r²SCAN predicts that Ag2Eu3In9 (space group Immm, orthorhombic) has a modulus of elasticity in shear of 29 GPa and an elastic modulus (E) of 73 GPa.